Computed values

Pb₅Se₃Te₂ (space group Immm, no. 71); PET-OMat-S (machine-learned potential); heat of formation -0.49 eV/atom
CaCoNiGe₂ (space group I4̄m2, no. 119), Co-site Fe (Fe_Co), site fraction 1/5; DFT (PBEsol); cell length a 3.950 angstrom; unit cell dimension c 10.16 angstrom; avg. dopant–NN distance (4 neighbors) 2.324 angstrom; per-atom volume change ΔV/V0 0.003 %
CsRbIn₂O₂ (space group Cm, no. 8), neutral In vacancy (V_In) (site 2 of 2), 36-atom simulation cell; r2SCAN meta-GGA; average outward displacement of the defect's nearest neighbors 0.231 angstrom; maximum host-atom displacement 0.291 angstrom
Pd (space group Fm3̄m, no. 225), substitutional Si impurity (Si_Pd), site fraction 1/27; r²SCAN+SOC; energy of substitution -1.94 eV
(010)-oriented Ni₂AlP surface (space group P2₁/c, no. 14), 10.9 Å thick; MACE-MPA-0 (machine-learned potential); surface energy per unit area 1.48 J/m^2
CdHg5Te6 (space group P1), neutral H interstitial, 24-atom cell, from the pure elements; r²SCAN+D4 (remark: doubtful: it includes the strain energy of another functional's geometry); E_f 1.30 eV
V₅Al₃ (space group I4/mmm, no. 139); r2SCAN meta-GGA; cell length a 3.677 angstrom; unit cell dimension c 16.46 angstrom; volumetric mass density 5.010 g/cm^3; average nearest-neighbor distance 2.600 angstrom; shortest nearest-neighbor distance 2.600 angstrom
Ti₃V₅Cr₁₆ (space group P4̄3m, no. 215); r2SCAN meta-GGA; volumetric mass density 6.766 g/cm^3; average nearest-neighbor distance 2.496 angstrom; cell length a 6.708 angstrom; average distance from Ti to its 16 nearest neighbors 2.816 angstrom; average distance from V to its 16 nearest neighbors 2.810 angstrom
AlB2-type HfB2 (space group P6/mmm), Al substituting for Hf, 12.5% Al; r²SCAN+SOC; N(E) within ~0.4 eV of EF 0.085 states/eV per atom
(010)-oriented Ba₂CN₂I₂ surface (space group C2/m, no. 12), 4.7 Å thick; HISS; calculated electronic band gap 4.60 eV
TiCoNi4Al4 (space group Cm), (010) surface, 4.1 Å film; mBEEF (remark: doubtful: it includes the strain energy of another functional's geometry); surface energy per unit area 1.95 J/m^2
PtInF₆ (space group C2/m, no. 12); rev-vdW-DF2; average volume per atom 14.6 Å3/atom
In₂Ga₅As₂Sb₅ (space group Imm2, no. 44), As-site Te (Te_As), site fraction 1/4; DFT (PBEsol) (remark: doubtful); energy of substitution 0.23 eV
Hg₂GeSiP₄ (space group I4̄, no. 82); DFT (PBEsol); heat of formation -0.04 eV/atom
MgPtIn₄ (space group I4/mcm, no. 140), Pt-site Ni (Ni_Pt), site fraction 1/4; AM05; N(E) within ~0.4 eV of EF 0.389 states/eV per atom
(110)-oriented RuCuAl₃ surface (space group I4mm, no. 107), 8.8 Å thick; DFT (PBEsol) (remark: doubtful); N(E) within ~0.2 eV of EF 0.398 states/eV per atom